Simulation summary

Calculations on B₆Sb [R3̄m, rhombohedral] with r2SCAN meta-GGA yield a mh* (ab plane) of 0.41 m_e and a hole effective mass along c of 1.9 m_e. With r2SCAN+U, we obtain for Zn₂Mn₉O₁₃ [P1̄, triclinic] a hole effective mass along a direction 2° from [11̄0] of 0.95 m_e and a hole effective mass along a direction 23° from [110] of 49 m_e.